Relaxed structures from a DFT study of interstitial H in amorphous In-W oxide (In:W = 14:1)

They can include metastable forms and reference structures, such as a clean host or a free molecule. Learned potentials proposed many of the starting structures, and made any amorphous part.

A periodic cell (HIn56O96W4, charge +1), relaxed in HSE06:
157
Lattice="12.6069 0 0 0 12.6069 0 0 0 12.6069" pbc="T T T"
In 2.122 11.443 0.012
In 6.558 3.076 0.202
O 4.434 3.874 0.195
O 1.138 9.502 0.276
O 5.32 1.343 0.535
O 8.212 1.766 0.462
O 12.133 4.658 0.464
In 1.558 5.301 0.463
O 9.402 4.416 0.821
In 10.897 12.553 0.803
O 1.737 3.124 0.892
O 11.083 2.073 0.955
In 10.724 6.098 1.031
O 8.882 8.356 1.018
O 8.963 11.693 0.977
In 6.981 12.588 1.015
O 6.625 6.55 1.146
O 2.645 0.473 1.237
In 3.623 2.231 1.449
In 4.813 5.602 1.439
O 5.784 10.857 1.371
O 0.003 11.605 1.445
In 2.759 8.528 1.455
O 2.927 6.439 1.566
O 12.161 7.538 1.57
In 6.614 8.65 1.702
O 2.786 10.6 1.944
O 6.278 4.034 2.06
In 12.439 9.644 2.139
In 12.563 3.158 2.177
In 8.025 5.259 2.263
In 9.292 2.159 2.356
O 4.686 8.571 2.638
O 1.024 4.986 2.684
O 9.758 6.277 2.834
In 1.5 12.269 2.822
O 10.446 0.35 2.969
O 7.653 0.613 2.952
In 8.984 11.375 2.984
O 10.557 9.908 3.145
In 4.483 10.796 3.112
O 1.338 8.585 3.224
O 7.782 9.463 3.22
O 0.812 1.58 3.382
O 3.763 2.961 3.395
In 0.252 6.801 3.593
In 9.51 8.13 3.571
O 10.966 2.974 3.664
O 8.253 3.589 3.672
O 4.645 5.593 3.66
In 2.692 4.887 3.918
O 7.283 6.541 3.936
In 5.817 3.78 4.092
O 0.307 10.947 4.242
O 3.128 12.463 4.18
In 11.613 1.137 4.535
In 4.295 7.626 4.536
O 11.391 7.942 4.763
O 5.748 11.47 4.75
In 2.594 1.809 4.901
O 12.234 5.243 4.916
O 3.596 9.7 4.929
In 7.344 0.652 4.972
O 2.371 6.776 4.959
O 8.777 11.331 5.095
In 1.557 9.608 5.204
In 7.164 9.93 5.221
In 11.007 10.364 5.179
O 5.991 2.217 5.344
In 9.677 3.629 5.25
O 6.029 8.147 5.536
O 9.286 1.604 5.623
O 2.368 3.78 5.609
O 8.639 8.193 5.557
W 7.47 6.558 5.727
O 9.022 5.595 5.845
O 0.625 1.659 6.006
O 6.23 5.175 5.974
In 3.898 11.624 6.015
O 11.267 12.286 6.043
In 11.234 6.368 6.245
In 0.465 3.878 6.403
O 3.604 1.095 6.698
O 10.983 3.809 6.933
O 0.879 8.573 6.885
O 1.936 11.164 6.895
O 7.21 0.395 7.035
In 2.144 6.946 7.122
O 4.214 7.051 7.063
O 10.589 9.894 7.115
In 9.528 0.299 7.235
In 0.391 12.559 7.205
In 5.607 1.923 7.395
O 7.254 9.921 7.361
O 0.485 5.793 7.494
O 7.205 7.145 7.551
In 8.937 8.686 7.675
In 5.092 5.312 7.757
In 5.539 8.627 7.831
O 4.573 10.586 7.774
O 10.452 7.206 7.851
O 4.227 3.472 8.073
O 7.13 3.193 8.259
O 11.27 1 8.388
In 2.661 2.124 8.41
In 12.019 8.98 8.361
O 0.937 3.324 8.471
In 6.606 11.638 8.503
O 1.632 0.312 8.927
O 5.138 0.49 8.938
In 11.347 3.062 8.87
In 2.941 11.187 9.005
O 8.713 12.211 9.124
O 8.676 5.168 9.297
O 2.674 6.411 9.289
O 12.076 10.921 9.34
In 0.765 5.469 9.598
O 9.827 8.888 9.599
O 5.817 5.007 9.666
O 4.875 7.839 9.735
O 2.514 9.19 9.746
W 7.58 3.914 9.839
In 10.242 6.57 9.821
O 12.405 7.532 9.817
O 6.276 10.052 9.832
O 11.378 4.81 10.083
In 10.102 10.876 10.146
In 12.266 0.282 10.165
H 7.154 9.895 10.236
O 9.209 2.828 10.351
O 3.363 2.259 10.539
W 3.252 7.787 10.628
O 6.678 2.305 10.741
O 12.113 2.354 10.783
In 3.985 4.37 10.764
O 8.328 7.317 10.901
In 4.961 0.876 10.989
In 8.417 0.876 10.984
O 1.861 4.428 11.103
O 3.734 11.576 11.087
O 10.412 0.027 11.318
O 8.425 10.216 11.33
In 6.398 6.719 11.456
O 6.658 12.257 11.501
In 1.459 2.324 11.603
O 7.234 4.681 11.587
O 0.999 0.276 11.674
O 4.342 6.29 11.652
O 1.764 7.093 11.681
O 10.608 7.137 11.839
In 12.495 8.258 11.795
In 5.421 10.365 11.801
W 9.127 8.68 11.899
In 10.676 3.445 11.965
O 10.816 9.607 11.981
O 3.776 8.859 12.101
O 6.593 8.704 12.245

A periodic cell (HIn56O96W4, charge +1), relaxed in r2SCAN:
157
Lattice="12.6069 0 0 0 12.6069 0 0 0 12.6069" pbc="T T T"
In 6.522 3.076 0.19
O 4.419 3.804 0.199
O 1.19 9.456 0.221
O 8.219 1.813 0.483
O 12.007 4.734 0.54
In 1.464 5.321 0.515
O 5.348 1.294 0.585
O 9.264 4.654 0.571
In 10.894 12.583 0.77
O 11.012 2.152 0.972
O 1.684 3.171 0.996
In 10.646 6.295 1.006
O 8.951 8.249 0.999
O 8.975 11.675 0.993
In 7.043 12.59 0.993
O 2.537 0.576 1.101
O 6.689 6.533 1.192
O 5.893 10.812 1.287
O 0.029 11.623 1.31
In 4.819 5.628 1.381
In 3.62 2.233 1.481
In 2.771 8.534 1.482
O 2.894 6.422 1.593
O 12.148 7.588 1.592
In 6.68 8.62 1.688
O 2.825 10.644 1.885
O 6.275 4.032 2.064
In 12.376 9.688 2.078
In 12.488 3.223 2.235
In 9.244 2.08 2.439
In 7.975 5.295 2.423
O 4.727 8.546 2.55
O 0.95 5.042 2.71
In 1.512 12.306 2.755
O 10.467 0.323 2.947
O 9.797 6.212 2.891
O 7.664 0.591 2.983
In 4.562 10.827 3.013
In 8.989 11.355 3.038
O 1.336 8.595 3.153
O 10.488 9.849 3.166
O 7.75 9.484 3.269
O 0.802 1.605 3.359
O 3.749 3.037 3.386
O 4.673 5.647 3.649
In 0.199 6.857 3.604
O 10.904 2.975 3.721
O 8.23 3.573 3.718
In 9.407 8.077 3.653
In 2.684 4.971 3.863
O 3.243 0.005 3.985
O 7.311 6.593 4.041
O 0.245 10.91 3.954
In 5.743 3.806 4.102
In 11.637 1.129 4.51
In 4.338 7.684 4.5
O 3.652 9.743 4.724
O 5.791 11.501 4.681
O 11.326 7.952 4.823
In 2.579 1.879 4.871
O 2.365 6.865 4.878
In 7.292 0.628 5.026
O 12.271 5.291 4.958
In 1.604 9.704 5.016
In 11.119 10.21 5.182
O 8.739 11.385 5.209
In 7.135 9.941 5.312
O 5.999 2.264 5.351
In 9.591 3.548 5.364
O 2.429 3.881 5.601
O 6.003 8.155 5.641
O 8.619 8.23 5.65
O 9.271 1.51 5.695
W 7.372 6.555 5.893
In 3.886 11.712 5.871
O 11.394 12.197 5.91
O 0.606 1.775 5.971
O 8.941 5.552 5.962
O 6.074 5.275 6.146
In 11.103 6.275 6.26
O 1.837 11.359 6.293
In 0.52 3.927 6.423
O 3.581 1.156 6.652
O 0.782 8.739 6.749
O 10.986 3.888 6.965
In 2.035 7.107 6.96
In 0.488 0.011 7.117
O 6.971 0.348 7.075
O 4.078 7.208 7.119
In 9.625 12.554 7.1
O 10.487 10.089 7.187
In 5.541 1.914 7.392
O 0.549 5.841 7.538
O 7.218 9.975 7.475
O 4.309 10.479 7.468
O 7.248 7.218 7.662
O 10.507 7.308 7.843
In 8.899 8.739 7.755
In 4.736 5.43 7.959
In 5.451 8.742 7.966
O 7.207 3.092 8.181
O 4.229 3.43 8.213
O 11.366 0.904 8.3
In 11.999 9.014 8.325
In 2.67 2.037 8.492
O 0.958 3.301 8.475
In 6.697 11.678 8.688
O 1.754 0.133 8.856
In 11.356 2.996 8.855
O 4.928 0.414 9
O 8.771 12.208 9.073
O 8.72 5.139 9.191
In 3.476 11.244 9.196
O 3.024 5.98 9.432
O 12.105 10.778 9.516
In 0.863 5.426 9.604
W 7.568 3.91 9.718
O 5.917 4.957 9.659
O 12.516 7.533 9.742
O 9.843 8.875 9.672
O 2.732 9.014 9.675
O 5.579 10.239 9.667
In 10.283 6.542 9.78
O 5.068 7.615 9.799
In 12.342 0.211 10.069
O 11.423 4.791 10.072
In 10.103 10.889 10.22
O 9.263 2.857 10.334
O 3.308 2.232 10.625
O 6.676 2.33 10.703
W 3.381 7.709 10.719
O 12.143 2.297 10.76
In 3.859 4.356 10.789
O 8.385 7.234 10.843
In 8.473 0.955 10.963
In 4.946 0.896 11.068
O 1.73 4.367 11.222
O 10.427 0.086 11.295
In 6.445 6.657 11.344
O 8.356 10.233 11.288
O 3.805 11.597 11.29
O 6.739 12.306 11.397
O 0.995 0.216 11.612
O 7.354 4.669 11.623
O 1.829 7.055 11.592
In 12.491 8.384 11.654
In 5.663 10.341 11.721
In 1.441 2.237 11.756
O 4.445 6.197 11.809
O 10.669 7.2 11.753
W 9.061 8.678 11.843
In 10.777 3.48 11.899
O 10.764 9.67 12.042
O 3.915 8.783 12.117
O 6.773 8.63 12.201
H 8.52 4.784 12.474
In 2.115 11.416 12.589

A periodic cell (HIn56O96W4, charge +1), relaxed in HSE06:
157
Lattice="12.6069 0 0 0 12.6069 0 0 0 12.6069" pbc="T T T"
In 6.511 3.08 0.221
O 4.403 3.822 0.246
O 1.178 9.463 0.213
O 8.197 1.811 0.519
O 11.995 4.738 0.541
In 1.452 5.307 0.524
O 5.334 1.309 0.592
O 9.269 4.674 0.551
In 10.878 12.581 0.775
O 10.999 2.151 0.975
O 1.655 3.147 0.97
In 10.64 6.31 0.982
O 8.97 8.281 0.959
O 8.97 11.696 1.019
In 7.026 12.597 1.022
O 2.55 0.549 1.109
O 6.689 6.551 1.223
O 5.88 10.822 1.294
O 0.006 11.621 1.312
In 4.821 5.651 1.392
In 3.591 2.227 1.468
In 2.756 8.528 1.476
O 2.879 6.421 1.578
O 12.116 7.603 1.616
In 6.676 8.636 1.678
O 2.815 10.627 1.879
O 6.289 4.046 2.081
In 12.378 9.689 2.084
In 12.486 3.205 2.23
In 9.252 2.067 2.447
In 7.981 5.296 2.434
O 4.721 8.541 2.539
O 0.937 5.034 2.707
In 1.519 12.29 2.742
O 9.775 6.255 2.853
O 10.462 0.33 2.962
O 7.662 0.577 3
In 4.544 10.815 3.011
In 8.988 11.361 3.054
O 1.327 8.584 3.157
O 10.489 9.864 3.18
O 0.815 1.582 3.337
O 7.754 9.469 3.26
O 3.727 3.018 3.368
O 4.648 5.626 3.637
In 0.176 6.862 3.588
O 8.316 3.564 3.672
In 9.412 8.093 3.656
O 10.957 2.953 3.757
In 2.662 4.975 3.859
O 0.251 10.899 3.951
O 3.23 12.59 3.987
In 5.683 3.789 4.068
O 7.29 6.538 4.067
In 11.681 1.11 4.493
In 4.352 7.683 4.475
O 3.645 9.73 4.719
O 5.776 11.467 4.666
O 11.312 7.948 4.813
In 2.572 1.858 4.863
O 2.415 6.864 4.876
In 7.285 0.615 5.03
O 12.316 5.344 4.992
In 1.611 9.708 5.011
In 11.136 10.212 5.174
O 8.714 11.385 5.21
O 6.042 2.3 5.327
In 7.124 9.923 5.303
In 9.604 3.521 5.363
O 2.406 3.856 5.554
O 5.998 8.13 5.629
O 8.608 8.209 5.633
O 9.22 1.515 5.745
W 7.363 6.534 5.901
In 3.887 11.698 5.871
O 11.405 12.202 5.91
O 0.615 1.766 5.957
O 8.934 5.526 5.961
O 6.07 5.287 6.193
In 11.065 6.275 6.236
O 1.835 11.358 6.283
In 0.541 3.938 6.426
O 3.588 1.141 6.629
O 0.785 8.738 6.732
O 11.015 3.879 6.95
In 2.047 7.123 6.93
O 6.856 0.333 7.037
In 0.513 0.023 7.116
In 9.667 12.578 7.099
O 4.073 7.208 7.19
O 10.501 10.051 7.151
In 5.535 1.939 7.353
O 7.206 9.956 7.46
O 4.305 10.483 7.482
O 0.633 5.825 7.565
O 7.265 7.225 7.651
In 8.901 8.729 7.726
O 10.514 7.282 7.843
In 4.728 5.426 7.999
In 5.444 8.743 7.987
O 4.222 3.425 8.114
O 7.2 3.059 8.245
O 11.397 0.915 8.304
In 11.995 9.01 8.305
In 2.705 2.033 8.491
O 0.986 3.271 8.461
In 6.691 11.678 8.643
O 1.776 0.14 8.846
In 11.439 3.007 8.838
O 4.921 0.43 9.02
O 8.764 12.21 9.021
O 8.687 5.122 9.245
In 3.506 11.28 9.2
O 3.064 5.964 9.494
O 12.07 10.801 9.468
In 0.884 5.477 9.624
O 9.826 8.879 9.636
O 5.88 4.91 9.69
O 12.532 7.565 9.727
O 2.758 8.997 9.692
O 5.598 10.267 9.667
W 7.545 3.892 9.764
In 10.267 6.528 9.772
O 5.087 7.624 9.831
O 11.439 4.796 10.046
In 12.335 0.201 10.077
In 10.08 10.894 10.176
O 9.22 2.862 10.411
O 3.326 2.269 10.628
W 3.398 7.712 10.736
O 6.661 2.33 10.755
O 12.128 2.295 10.761
In 3.859 4.385 10.852
O 8.393 7.241 10.855
In 8.465 0.958 11.013
In 4.955 0.905 11.076
O 1.716 4.381 11.229
O 10.41 0.07 11.291
O 8.368 10.237 11.277
O 3.813 11.6 11.292
In 6.458 6.673 11.371
O 6.746 12.319 11.436
O 1.021 0.226 11.587
O 1.834 7.058 11.581
In 12.498 8.403 11.627
In 1.435 2.254 11.713
O 7.318 4.677 11.655
O 10.687 7.207 11.729
In 5.68 10.356 11.716
O 4.471 6.215 11.845
W 9.081 8.691 11.82
In 10.771 3.484 11.899
O 10.771 9.668 11.985
O 3.908 8.783 12.129
O 6.775 8.65 12.206
H 8.517 4.796 12.478
In 2.123 11.419 12.581

A periodic cell (HIn56O96W4, charge -1), relaxed in r2SCAN:
157
Lattice="12.6069 0 0 0 12.6069 0 0 0 12.6069" pbc="T T T"
In 6.639 3.111 0.214
O 4.469 3.796 0.208
O 1.155 9.427 0.25
O 8.292 1.769 0.436
O 12.079 4.688 0.534
In 1.525 5.276 0.507
O 5.43 1.337 0.641
In 10.895 12.583 0.783
O 11.156 2.095 0.959
O 1.75 3.163 1.04
O 9.38 4.316 0.999
O 9.005 11.63 1.032
In 7.093 12.596 1.014
O 2.535 0.602 1.052
In 10.654 6.112 1.102
O 8.868 8.281 1.067
O 6.659 6.518 1.187
O 5.923 10.828 1.343
O 0.011 11.603 1.331
In 4.812 5.593 1.425
In 2.77 8.544 1.447
In 3.682 2.221 1.514
O 2.915 6.444 1.569
O 12.106 7.559 1.606
In 6.66 8.626 1.727
O 2.835 10.656 1.841
O 6.264 4.022 2.097
In 12.379 9.676 2.099
In 12.542 3.217 2.243
In 9.305 2.265 2.349
In 7.992 5.282 2.391
O 4.695 8.556 2.552
O 0.994 5.053 2.74
In 1.506 12.316 2.707
O 10.459 0.404 2.946
O 7.702 0.68 2.971
O 9.773 6.264 2.957
In 4.549 10.86 3.014
O 1.359 8.594 3.15
In 9.014 11.432 3.086
O 10.498 9.901 3.2
O 7.745 9.525 3.29
O 0.802 1.592 3.38
O 3.755 3.046 3.425
In 0.233 6.869 3.629
In 9.407 8.138 3.641
O 10.914 3.049 3.71
O 4.651 5.661 3.678
O 8.179 3.617 3.805
O 3.226 0.001 3.965
In 2.684 4.986 3.96
O 7.273 6.598 4.012
O 0.269 10.903 3.963
In 5.79 3.833 4.153
In 11.588 1.181 4.529
In 4.298 7.697 4.527
O 3.649 9.767 4.735
O 5.778 11.541 4.679
O 11.341 7.972 4.816
In 2.558 1.878 4.88
In 7.315 0.683 5.01
O 12.281 5.315 4.977
O 2.341 6.902 4.986
In 1.609 9.713 5.04
In 11.176 10.196 5.217
O 8.697 11.448 5.225
In 7.116 9.98 5.315
O 5.975 2.254 5.378
In 9.598 3.601 5.375
O 6.002 8.178 5.603
O 8.606 8.25 5.634
O 9.313 1.551 5.695
O 2.437 3.867 5.668
O 8.95 5.614 5.945
W 7.369 6.581 5.854
In 3.879 11.729 5.887
O 11.375 12.207 5.908
O 0.554 1.836 5.968
O 6.096 5.257 6.116
In 11.134 6.325 6.281
O 1.833 11.385 6.319
In 0.515 3.994 6.465
O 3.568 1.155 6.655
O 0.701 8.795 6.755
O 10.97 3.964 6.985
In 0.446 0.055 7.102
O 7.02 0.354 7.077
O 4.133 7.175 7.104
In 9.593 12.588 7.122
In 2.07 7.276 7.175
O 10.454 10.083 7.175
In 5.553 1.879 7.42
O 7.221 9.962 7.474
O 4.415 10.528 7.473
O 0.579 5.927 7.586
O 7.22 7.224 7.638
In 8.89 8.726 7.75
In 4.753 5.382 7.94
O 10.488 7.314 7.862
In 5.459 8.713 7.971
O 7.202 3.081 8.229
O 4.262 3.379 8.215
O 11.229 0.975 8.294
In 11.961 9.045 8.388
In 2.62 2.127 8.48
O 0.9 3.389 8.495
In 6.657 11.644 8.659
O 1.536 0.415 8.826
In 11.279 3.033 8.89
O 4.934 0.371 9.023
O 8.72 12.18 9.096
O 8.731 5.169 9.173
O 2.566 8.284 9.242
In 3.511 11.233 9.255
O 3.087 5.726 9.424
O 11.997 10.874 9.44
O 5.924 4.964 9.643
In 0.857 5.371 9.644
W 7.585 3.952 9.749
O 9.814 8.881 9.674
O 5.559 10.2 9.689
In 10.282 6.562 9.824
O 12.393 7.539 9.812
O 5.083 7.565 9.804
H 2.027 10.616 9.889
In 12.297 0.27 10.05
O 11.4 4.802 10.122
In 10.055 10.88 10.248
O 9.284 2.86 10.317
O 3.313 2.17 10.64
W 3.368 7.534 10.65
O 6.685 2.329 10.726
O 12.12 2.311 10.787
In 3.881 4.254 10.799
In 8.471 0.956 10.924
O 8.362 7.263 10.885
In 5.002 0.918 11.11
O 1.737 4.266 11.241
O 10.403 0.065 11.309
In 6.439 6.633 11.393
O 8.337 10.191 11.367
O 6.786 12.303 11.428
O 3.979 11.674 11.46
O 0.938 0.165 11.628
O 7.376 4.667 11.589
O 1.757 6.912 11.562
In 5.684 10.373 11.748
In 1.433 2.169 11.817
O 4.398 6.165 11.786
In 12.475 8.222 11.787
O 10.604 7.094 11.873
W 9.07 8.653 11.918
O 3.698 8.835 11.893
In 10.714 3.456 11.965
O 10.765 9.587 12.06
O 6.631 8.609 12.246
In 2.16 11.387 12.508

A periodic cell (HIn56O96W4, charge -1), relaxed in HSE06:
157
Lattice="12.6069 0 0 0 12.6069 0 0 0 12.6069" pbc="T T T"
In 6.601 3.123 0.24
O 4.431 3.828 0.255
O 1.155 9.436 0.258
O 8.258 1.806 0.497
In 1.534 5.255 0.501
O 5.396 1.363 0.634
O 12.1 4.677 0.557
In 10.895 12.58 0.802
O 9.4 4.424 0.893
In 7.054 0.023 1.046
O 11.107 2.09 0.997
O 1.726 3.128 1.017
O 8.886 8.342 1.009
O 8.993 11.681 1.022
O 2.554 0.573 1.102
In 10.693 6.135 1.08
O 6.66 6.531 1.205
In 4.809 5.622 1.437
O 5.913 10.867 1.392
O 12.605 11.595 1.357
In 3.652 2.227 1.518
O 2.905 6.466 1.516
In 2.753 8.55 1.463
O 12.105 7.562 1.669
In 6.64 8.633 1.723
O 2.829 10.645 1.849
O 6.263 4.04 2.114
In 12.382 9.668 2.118
In 12.549 3.205 2.246
In 8.012 5.267 2.345
In 9.306 2.2 2.397
O 4.676 8.558 2.568
O 1.02 5.038 2.744
In 1.5 12.304 2.723
O 9.742 6.291 2.9
O 10.449 0.371 2.982
O 7.691 0.65 2.982
In 4.528 10.843 3.039
In 8.983 11.393 3.045
O 1.348 8.618 3.177
O 10.495 9.895 3.181
O 7.756 9.468 3.268
O 0.804 1.575 3.383
O 3.749 3.007 3.441
In 0.247 6.866 3.636
O 10.958 3.013 3.725
O 8.258 3.599 3.726
O 4.615 5.639 3.667
In 9.448 8.126 3.657
In 2.673 4.952 3.986
O 7.242 6.504 4.018
O 0.223 10.937 4.015
O 3.196 12.566 4
In 5.764 3.822 4.14
In 11.615 1.153 4.534
In 4.278 7.693 4.525
O 5.772 11.503 4.696
O 11.349 7.965 4.811
O 3.6 9.753 4.753
In 2.553 1.838 4.901
In 7.306 0.642 4.995
O 12.285 5.32 4.981
O 2.354 6.869 4.979
In 1.558 9.729 5.068
In 11.069 10.304 5.192
O 8.71 11.388 5.16
In 9.634 3.623 5.335
In 7.123 9.94 5.292
O 6.015 2.254 5.363
O 6 8.148 5.566
O 8.589 8.2 5.605
O 9.255 1.601 5.667
O 2.399 3.819 5.659
W 7.363 6.538 5.829
O 8.937 5.587 5.932
In 3.852 11.686 5.906
O 0.554 1.797 5.978
O 11.293 12.267 6.003
O 6.093 5.228 6.117
In 11.168 6.353 6.28
O 1.814 11.371 6.37
In 0.497 3.98 6.463
O 3.592 1.111 6.655
O 0.748 8.762 6.764
O 10.98 3.954 6.973
In 0.417 0.031 7.135
O 7.096 0.364 7.066
O 4.146 7.145 7.111
O 10.499 9.952 7.119
In 9.536 0.224 7.202
In 2.094 7.253 7.164
In 5.577 1.872 7.398
O 7.253 9.926 7.452
O 4.515 10.515 7.461
O 0.605 5.92 7.582
O 7.21 7.205 7.61
In 8.909 8.678 7.714
In 4.756 5.352 7.933
O 10.449 7.239 7.876
In 5.498 8.665 7.954
O 4.255 3.353 8.101
O 7.217 3.039 8.289
In 11.98 9.073 8.349
O 11.145 1.074 8.364
In 2.62 2.145 8.456
O 0.906 3.416 8.497
In 6.674 11.611 8.593
O 1.43 0.535 8.833
In 11.312 3.093 8.91
O 5 0.351 9.017
O 8.692 12.213 9.117
O 2.602 8.272 9.226
O 8.694 5.163 9.254
O 11.954 10.968 9.323
In 3.631 11.166 9.268
O 3.106 5.702 9.419
O 5.875 4.889 9.636
In 0.893 5.382 9.639
O 9.818 8.91 9.639
O 5.604 10.21 9.7
H 2.049 10.707 9.714
W 7.555 3.939 9.794
In 10.291 6.563 9.832
O 5.104 7.56 9.8
O 12.406 7.605 9.756
In 12.267 0.31 10.08
O 11.433 4.835 10.117
In 10.036 10.905 10.179
O 9.249 2.879 10.4
O 3.352 2.193 10.615
W 3.385 7.52 10.629
O 6.682 2.325 10.777
O 12.103 2.338 10.829
In 3.905 4.274 10.83
In 8.472 0.97 10.989
O 8.412 7.284 10.958
In 5.013 0.92 11.096
O 1.761 4.259 11.238
O 10.393 0.043 11.322
In 6.46 6.687 11.437
O 8.348 10.155 11.388
O 1.733 6.871 11.497
O 3.993 11.671 11.467
O 6.797 12.323 11.489
O 0.964 0.181 11.624
O 7.281 4.686 11.608
In 12.561 8.243 11.714
In 1.443 2.191 11.767
O 4.414 6.179 11.776
O 3.609 8.819 11.846
In 5.723 10.424 11.761
O 10.709 7.13 11.855
W 9.197 8.687 11.902
In 10.695 3.466 12.005
O 10.848 9.617 11.996
O 6.438 8.62 12.291
In 2.18 11.415 12.534

A periodic cell (HIn56O96W4, charge -1), relaxed in r2SCAN:
157
Lattice="12.6069 0 0 0 12.6069 0 0 0 12.6069" pbc="T T T"
In 2.096 11.411 0.029
O 4.5 3.75 0.122
In 6.641 3.084 0.158
O 1.152 9.476 0.281
O 8.283 1.748 0.402
O 12.083 4.675 0.425
In 1.536 5.308 0.449
O 5.417 1.296 0.6
In 10.897 12.565 0.779
O 11.132 2.089 0.925
O 9.354 4.319 0.932
O 1.749 3.175 0.966
In 10.648 6.095 1.013
O 8.993 11.639 1.024
In 7.079 12.568 0.992
O 6.658 6.513 1.146
O 8.87 8.252 1.059
O 2.562 0.545 1.171
O 5.873 10.822 1.305
In 3.674 2.214 1.446
In 4.843 5.539 1.354
O 0.007 11.615 1.403
O 12.091 7.567 1.505
In 2.78 8.49 1.475
O 2.953 6.34 1.65
In 6.666 8.603 1.728
O 2.808 10.616 1.945
O 6.311 4.004 2.032
In 12.406 9.659 2.126
In 12.53 3.199 2.193
In 9.281 2.242 2.332
In 8.023 5.297 2.366
O 4.727 8.554 2.599
O 0.931 5.042 2.653
In 1.498 12.271 2.814
O 10.445 0.4 2.936
O 9.879 6.247 2.914
O 7.675 0.684 2.969
In 4.562 10.798 3.041
O 1.337 8.481 3.139
In 9.005 11.435 3.079
O 10.498 9.898 3.183
O 3.79 3.053 3.34
O 7.745 9.574 3.262
O 0.769 1.587 3.354
In 0.101 6.796 3.534
In 9.398 8.124 3.582
O 10.889 3.037 3.666
O 4.737 5.643 3.663
O 8.166 3.63 3.789
In 2.711 5.04 3.791
O 7.445 6.688 3.941
O 0.323 10.795 4.026
O 3.199 0.014 4.055
In 5.811 3.808 4.095
In 11.573 1.193 4.521
In 4.37 7.683 4.563
O 5.769 11.544 4.688
In 2.563 1.894 4.831
O 11.404 7.994 4.808
O 3.653 9.747 4.778
O 12.201 5.265 4.927
O 2.434 6.88 4.945
In 7.286 0.708 5.022
In 1.62 9.514 5.103
In 11.159 10.199 5.194
O 8.711 11.472 5.241
In 9.613 3.637 5.338
In 7.147 10.006 5.308
O 5.923 2.276 5.404
O 2.264 3.847 5.409
O 6.121 8.172 5.526
O 8.707 8.335 5.611
O 9.294 1.577 5.687
W 7.455 6.64 5.822
O 9.045 5.668 5.906
In 3.824 11.715 5.897
O 11.36 12.208 5.876
O 0.574 1.738 5.971
O 6.222 5.29 6.037
In 11.204 6.364 6.276
In 0.47 3.904 6.418
O 1.807 11.241 6.397
O 3.535 1.227 6.704
H 3.246 5.146 6.883
O 0.909 8.576 6.879
O 10.966 3.839 6.968
In 9.6 0.002 7.096
O 7.012 0.392 7.095
In 2.202 6.923 7.104
In 0.458 12.583 7.103
O 4.251 7.415 7.162
O 10.598 10.069 7.206
In 5.513 1.898 7.471
O 0.481 5.808 7.519
O 7.249 9.99 7.477
O 4.437 10.639 7.524
O 7.333 7.256 7.593
In 8.965 8.775 7.731
In 4.799 5.393 7.756
O 10.551 7.335 7.87
In 5.5 8.811 8.046
O 7.128 3.136 8.175
O 11.345 0.875 8.301
In 12.092 8.979 8.387
O 0.921 3.278 8.468
In 2.618 2.017 8.56
O 4.222 3.406 8.587
In 6.673 11.687 8.678
O 1.71 0.109 8.881
In 11.281 2.982 8.869
O 4.931 0.417 9.037
O 8.762 5.134 9.116
O 8.77 12.174 9.073
In 3.434 11.259 9.229
O 2.744 6.352 9.375
O 5.971 5.14 9.499
O 12.1 10.759 9.55
In 0.772 5.415 9.601
W 7.554 3.986 9.699
O 9.797 8.85 9.693
O 5.617 10.242 9.711
In 10.25 6.558 9.801
O 2.677 9.172 9.797
O 12.445 7.498 9.863
O 4.994 7.721 9.902
In 12.322 0.193 10.084
O 11.371 4.779 10.085
O 9.276 2.833 10.258
In 10.102 10.838 10.257
O 3.242 2.09 10.72
O 6.68 2.331 10.666
In 3.93 4.231 10.69
W 3.292 7.734 10.695
O 12.111 2.288 10.75
O 8.3 7.248 10.837
In 8.462 0.935 10.896
In 4.964 0.882 11.109
O 1.815 4.36 11.12
O 10.413 0.051 11.297
O 8.351 10.216 11.337
O 3.788 11.594 11.326
In 6.368 6.664 11.353
O 6.739 12.285 11.403
O 7.306 4.668 11.508
O 0.916 0.196 11.69
O 4.348 6.11 11.706
In 1.382 2.233 11.761
O 1.788 7.09 11.765
O 10.541 7.112 11.823
In 12.433 8.268 11.83
In 5.587 10.312 11.768
In 10.675 3.435 11.921
W 9 8.639 11.889
O 10.728 9.595 12.073
O 6.733 8.628 12.234
O 3.888 8.744 12.199
